Crystal & Symmetry & System & Method & Remark & Result \\
\hline
gaseous GaH3(py)⁻ & - & doublet, anion of: trihydrido(pyridine)gallium & ωB97X-D3(BJ) & - & zero-point energy E$_{ZP}$ 2.913 eV \\
Li–Cs pair (neutral atoms, isolated) & - & energetically lowest electronic state obtained & scalar-relativistic r2SCAN & - & highest occupied molecular orbital energy at a separation of 2.4 Å -2.85 eV; highest occupied molecular orbital energy at a separation of 2.6 Å -2.79 eV; highest occupied molecular orbital energy at a separation of 2.8 Å -2.73 eV; highest occupied molecular orbital energy at a separation of 3 Å -2.68 eV \\
amorphous indium zinc oxide with an atomic In:Zn ratio of 1:3 & - & In atom (bonded to 6 O at 2.09 to 2.44 Å), quenched, defect-free, sample ID 4 & HSE06 on r2SCAN geometries & such values missed their lab check, which had only other elements; a learned potential made the glass; the sign means little, as η is near 1 & ¹¹⁵In nuclear quadrupole coupling constant (C_Q) -208 MHz \\
gaseous MoSCl2⁺ & - & doublet, cation of: dichlorosulfidomolybdenum & ωB97X-D3(BJ) & - & R_Mo–S 2.021 angstrom; molybdenum–chlorine distance (centre to ligand) 2.165 angstrom; Cl–Mo–Cl angle 120 °; Cl–Mo–S valence angle 110 ° \\
clean (100)-oriented TiN surface & - & reaction [C6H6N]* + Mo(NtBu)2(NMe2)2 → NMe2* + [C6H6N]Mo(NtBu)2(NMe2) (Mo(NtBu)2(NMe2)2 = bis(tert-butylimido)bis(dimethylamido)molybdenum) at a full inhibitor layer of aniline (bound by aniline → C6H6N* + ½ H2; 4.5 per nm²), in-plane cell area 1.78 nm² & r2SCAN+rVV10 & not checked against measurements; from a constrained structure, not a true saddle; its electronic state is in doubt & activation energy from the adsorbed state 5.80 eV \\
amorphous InGaZnO4 (cooled at 270 K/ps) & - & O atom (bonded to 1 Ga and 3 Zn; 3.88 Å from the defect) at interstitial H (charge +1; as a hydroxyl; nearest metals Zn at 2.4 Å, In at 2.6 Å, Ga at 2.6 Å, In at 2.8 Å and In at 2.9 Å) & LAK on r2SCAN geometries & such values missed their lab check; a learned potential made the glass & C_Q(¹⁷O) -3.09 MHz \\
gas-phase dissociation tBu⁻ → CMe2⁻ + CH3 & - & parent molecule: tert-butyl radical & ωB97M-V//ωB97X-D3(BJ) & not checked against measurements; the ion is at best metastable & fragmentation energy at 0 K 3.61 eV \\
amorphous Si$_{36}$F$_{8}$O$_{68}$ representing fluorosilicate glass (SiOF) with 7 at.% F & - & reaction Si-F + NH3 → Si-NH2 + HF of one molecule with one Si-F bond, at one 1.58 Å Si–F bond selected for a low product energy, attacked Si coordinated by 1 F and 3 O, leaving F by 1 Si & PBE0-D3(BJ) on r2SCAN+rVV10 geometries & not checked against measurements; the glass is a bond-switching model & reactant complex energy with respect to the isolated molecule and the empty glass -0.31 eV \\
dissociation of MoO$_{2}$(NH$_{2}$)* into MoO$_{2}$* and NH$_{2}$* on Mo/N-terminated β-Mo$_{2}$N(001) & - & - & harmonic transition-state theory on r2SCAN+rVV10//rev-vdW-DF2 & the same calculation in rev-vdW-DF2 missed its lab check on barriers & lg(k$_{fwd}$/s⁻¹) at 200 °C 6.4; lg(k$_{fwd}$/s⁻¹) at 300 °C 7.6; lg(k$_{fwd}$/s⁻¹) at 400 °C 8.5; log10 of the reverse rate constant in s⁻¹ at 300 °C, per site at unit coverages 7.1 \\
surface-bound CO on aluminum-terminated RuAl(100) & - & - & detailed balance with unit sticking on RPBE//rev-vdW-DF2 & the same calculation in rev-vdW-DF2 missed its lab check on binding energies & log₁₀ of the desorption rate coefficient in s⁻¹ at 200 °C 9.6; log₁₀ of the desorption rate coefficient in s⁻¹ at 300 °C 10.5; log₁₀ of the desorption rate coefficient in s⁻¹ at 400 °C 11.1 \\
Ru(0001), with a quarter layer of O in hcp hollows (2×2) & - & O atom (bonded to H and C, and to Ru of the surface; donating an H bond to O) of intact adsorbed iPrOH, coverage 0.99 per nm² & RPBE ΔSCF on r2SCAN+rVV10 geometries & - & Fermi-referenced O 1s XPS binding energy calibrated to a single measured peak 532.95 eV \\
bulk InP (F-43m) in which 3.7% of the phosphorus sites are occupied by carbon (impurity density 7.3×10²⁰ cm⁻³) & - & periodic impurity array (q = 0), undoped r2SCAN+rVV10 latt. params., w/o SOC & TASK on r2SCAN geometries & not checked against measurements & energy of the lowest split conduction-band-edge level in the doped crystal relative to the undoped edge -0.165 eV; spectral weight carried by the lowest level arising from the conduction-band-edge splitting 84 %; energy shift on doping of the second-lowest component of the split conduction band minimum 0.483 eV; unfolded spectral weight of the second-lowest component of the split conduction band minimum 14 % \\
hydroxylated monoclinic HfO2(-111), with 2.3 terminal OH and 2.3 bridging OH per nm², then modified (OH replaced by Cl: 3.1 per nm²) & - & recoil ejection of Cl from the surface, kick along the outward normal to the Cl atom, which has 2 Cl-Hf bonds to the surface and lies 0.28 Å below the highest atom, 1.31 nm² cell at 0 K, one trajectory after a recoil of 6.889 eV & r2SCAN molecular dynamics & the fragment may still share charge with the slab where its flight was stopped & ΔE$_{pot}$ at 8.75 fs 0.71 eV; ΔE$_{pot}$ at 17.75 fs 1.80 eV; ΔE$_{pot}$ at 28.25 fs 2.80 eV; ΔE$_{pot}$ at 38.75 fs 3.49 eV; ΔE$_{pot}$ at 52.25 fs 4.07 eV; ΔE$_{pot}$ at 65.75 fs 4.45 eV \\
gas-phase abstraction reaction of Ta(CH$_{3}$)$_{3}$Cl$_{2}$ with SiH$_{3}$ to give Ta(CH$_{3}$)$_{3}$Cl and SiH$_{3}$Cl & - & - & PW6B95-D3(BJ)//ωB97X-D3(BJ) & the same calculation in ωB97M-V missed its lab check on transition metals' reaction enthalpies; strong spin-orbit coupling is left out & ΔH$_{rxn}$ at 298 K -29.7 kJ mol⁻¹ \\
octahedral-to-trigonal-bipyramidal conversion of singlet [HfCl(OH)$_{4}$(H$_{2}$O)]⁻ into singlet [HfCl(OH)$_{4}$]⁻ in water & - & water gained or lost referenced to the liquid & r2SCAN-D4/SMD//B3LYP-D4 with no outer waters & not checked against measurements & change in standard Gibbs free energy at 25 °C 8.6 kJ mol⁻¹ \\
SiPh(OMe)3 adsorbed on dried amorphous SiO2, with strained, exposed Si and 1.4 free OH per nm² & - & coverage 0.69 per nm², intact & HSE06-D3//r2SCAN+rVV10 & the same calculation in r2SCAN+rVV10 missed its lab check; one small patch, and a learned potential made the glass; the surface is metastable, as it has a lower form; at best metastable, as a reacted form is lower in r2SCAN+rVV10 & binding energy to the surface (negative if bound) -1.78 eV \\
CH$_{3}$CH$_{2}$CH$_{2}$CH* → CH$_{3}$CH$_{2}$CH$_{2}$C* + H* on Ni(111) & - & - & harmonic transition-state theory on r2SCAN+rVV10//rev-vdW-DF2 & the same calculation in rev-vdW-DF2 missed its lab check on barriers & lg(k$_{fwd}$/s⁻¹) at 200 °C 11.6; lg(k$_{fwd}$/s⁻¹) at 300 °C 11.9; lg(k$_{fwd}$/s⁻¹) at 400 °C 12.2; log10 of the reverse rate constant in s⁻¹ at 300 °C, per site at unit coverages 6.7 \\
clean (111) surface of iridium & - & surface Ir atom (bonded to 9 Ir, and to O of the adsorbate; level with the adsorbate-free surface's top heavy atom; one of 4 alike) beside reacted RuO4 (split into O3Ru (on Ir) and O (on Ir)), surface concentration Γ = 0.98 nm⁻² & r2SCAN+rVV10 & other products may be lower & Ir-Ir bond length (min) 2.63 angstrom; maximum bond distance r$_{max}$(Ir–Ir) 2.77 angstrom; bond length between surface Ir and adsorbate O 2.02 angstrom \\
reaction O2* → 2 O* on Si-terminated hexagonal MoSi2(10-11) & - & - & harmonic transition-state theory on optB88-vdW//rev-vdW-DF2 & the same calculation in rev-vdW-DF2 missed its lab check on barriers; it probably has a faster way to split & lg(k$_{fwd}$/s⁻¹) at 200 °C 13.0; lg(k$_{fwd}$/s⁻¹) at 300 °C 13.1; lg(k$_{fwd}$/s⁻¹) at 400 °C 13.1; log10 γ at 300 °C, γ = reaction probability per gas-surface collision 0.0 \\
CCHCCHC* fragmentation step giving CCHC* + CHC* on an Co(0001) slab & - & - & harmonic transition-state theory on RPBE//rev-vdW-DF2 & the barrier may be too low, as DFT didn't follow the whole path & lg(k$_{fwd}$/s⁻¹) at 200 °C 0.4; lg(k$_{fwd}$/s⁻¹) at 300 °C 2.7; lg(k$_{fwd}$/s⁻¹) at 400 °C 4.3; log10 of the reverse rate constant in s⁻¹ at 300 °C, per site at unit coverages 4.7 \\
gaseous N2 & - & name: nitrogen & binary-encounter-Bethe (BEB) theory on Hartree-Fock orbitals with an ωB97M-V threshold & its ionization threshold is unsure & σ$_{max}$ (total electron-impact ionization) 2.66 Å² \\
amorphous In-Ga-Zn oxide (In:Ga:Zn = 1:1:2) & - & O atom (neighbours Zn at 1.94 Å (which has 5 O), Zn at 1.97 Å (4 O), Zn at 2.12 Å (4 O), In at 2.14 Å (4 O); 3.42 Å from the defect) at an O vacancy holding two H (charge +1; as H2; the missing O was bonded to 2 In and 2 Zn; nearest metals In at 2.1 Å, Zn at 2.3 Å, In at 2.6 Å, Zn at 3.0 Å and Ga at 3.4 Å) & DFT (r2SCAN) & a learned potential made the glass; it may ionize in a larger cell; this form is never the stable one in HSE06 & local s spin magnetization inside the PAW sphere 0.009 electrons; p-orbital spin population in the atom's PAW sphere 0.069 electrons \\
gas-phase reaction Ni(Me-amd)2 → Ni(Me-amd) + Me-amd & - & Me-amd: N,N'-dimethylacetamidinate & PBE0-D3(BJ) & not checked against measurements & enthalpy of reaction at 298 K 343.9 kJ mol⁻¹; entropy of reaction at 298 K and 1 bar 208 J/(mol K) \\
amorphous Al$_{2}$O$_{3}$ with 7.2 OH/nm² & - & reaction MoOF4 → MoOF3* + F* at a full inhibitor layer of (dimethylamino)trimethylsilane (bound by SiMe3(NMe2) + H* → SiC3H9* + C2H7N; 2.7 per nm²), in-plane cell area 1.11 nm² & r2SCAN+rVV10 & not checked against measurements; one patch of a glass that a learned potential made; the slab has a lower form & E(adsorbed products) − E(separated reactants) -0.30 eV \\
a vacancy of Se beside a vacancy of Se in the same plane in free-standing monolayer 1T-PtSe2 & - & - & hybrid DFT (HSE06) & such values missed their lab check & (-/2-) level relative to the valence band maximum 2.32 eV; (-/2-) level's depth below the conduction band minimum -0.34 eV; (-1/-2) transition level referenced to vacuum -3.82 eV \\
gaseous GaH & - & name: gallium monohydride & r2SCAN-D4//ωB97X-D3(BJ) & not checked against measurements; more diffuse functions might bind the anion more & adiabatic electron affinity 0.30 eV; anion vertical detachment energy 0.30 eV \\
amorphous indium zinc oxide with an atomic In:Zn ratio of 1:1 & - & O atom (bonded to 2 In and 2 Zn at 2.02 to 2.20 Å) (the higher in coupling of 2 such), quenched, defect-free, sample ID 1 & r2SCAN with semicore states & such values missed their lab check; a learned potential made the glass & C_Q(¹⁷O) -2.23 MHz \\
NiZr$_{5}$Sb$_{3}$ & P6$_{3}$/mcm, #193 & r2SCAN-relaxed structure & r2SCAN + Boltzmann transport with a constant mean free path & this method missed its lab check; the mean Hall coefficient's sign depends on the scattering that is assumed; so anisotropic that a polycrystal's value can lie far from the mean & low-field ordinary Hall constant at 295 K for a field applied along the a direction (positive if hole-like) 0.602 ×10⁻¹⁰ m³/C; ordinary part of the weak-field Hall coefficient at 295 K for H//c (R$_{H}$ < 0 if electron-like) 7.03 ×10⁻¹⁰ m³/C; orientationally averaged weak-field ordinary Hall coefficient at 295 K 2.75 ×10⁻¹⁰ m³/C \\
CH3 on N's site in free-standing monolayer h-BN & - & - & hybrid DFT (HSE06) & the same atoms are lower as another defect; such values missed their lab check & (2+/0) level relative to the valence band maximum -0.75 eV; (+2/0) transition level referenced to vacuum -7.32 eV; (0/2-) level relative to the valence band maximum 5.86 eV; (0/-2) transition level referenced to vacuum -0.71 eV \\
wz-AlN:Mg,Ti with 16.7% Mg and 16.7% Ti as percentages of all cation sites & - & zero stress, single Al$_{32}$Mg$_{8}$Ti$_{8}$N$_{48}$ SQS, homogeneous polarization switching via the nonpolar h-BN-like phase & HSE06 on r2SCAN+rVV10 geometries & - & calculated energy gap (at the transition state) 1.91 eV \\
Si(100)-(2×1), with one H on each dimer atom, after replacing 1.7 H per nm² by Br & - & reaction H(surface) + HBr(g) → Br(surface) + H2(g), 1.18 nm² cell & HSE06//r2SCAN+rVV10 & r2SCAN+rVV10 missed its lab check on metals & coverage-averaged reaction energy, 0 → this coverage -0.72 eV; ΔE$_{r}$ averaged over the coverage interval starting at 0.8 nm⁻² and ending at this coverage -0.71 eV \\
gaseous Mo(EtCp)(CO)2 & - & name: dicarbonyl(ethylcyclopentadienyl)molybdenum & binary-encounter-Bethe (BEB) theory on Hartree-Fock orbitals with an ωB97M-V threshold & not checked against measurements; its ionization threshold is unsure; Hartree-Fock's electronic state may differ from DFT's & electron-impact TICS at 50 eV 24.2 Å²; electron-impact TICS at 70 eV 26.0 Å²; electron-impact TICS at 100 eV 25.6 Å²; electron-impact TICS at 200 eV 20.7 Å²; electron-impact TICS at 500 eV 12.4 Å²; electron-impact TICS at 1000 eV 7.56 Å² \\